Computed values

crystal	symmetry	theory	mean P-site bond distance (CN = 3) [Å]
monoclinic Ba2SrP2O6	C2/m	r2SCAN	1.604